According to a mean-field microkinetic model on rev-vdW-DF2 (worse than guessing on published processes), the W((CH₃)₃CN)2(N(CH₃)₂)2 + O₂ + H₂ thermal ALD process for W on W(110) (doses: 10 Pa for 2 s then 100 Pa for 10 s then 100 Pa for 10 s, with 5 s purges) (remark: this model missed its lab check; the model has no sink for the precursor's carbon, so any that stays limits growth; saturation is unsure, as dense layers rebuild the surface; no growth of W, with solid W17O47 favoured; that may be false, as this functional puts deposition too far uphill) has a net W loading per cycle at T = 100 °C of 0.00 atoms/nm², a net W loading per cycle at T = 200 °C of 0.00 atoms/nm² and a net W loading per cycle at T = 300 °C of 0.00 atoms/nm².